crystal, space group, theory, mean distance from Si to its 7 nearest neighbours [Å]
Pt3SiGe, Cmcm, DFT (PBE), 2.512